[r2SCAN+rVV10] Th3Sb4 (110) (I-43d) deposited on GaP (110) (F-43m): work of separation = 1.05 J/m², shortest distance across = 2.49 Å, interface dipole = -0.47 eV
[r²SCAN] PtSn deposited on AlN (000-1): interface energy = 2.19 J/m²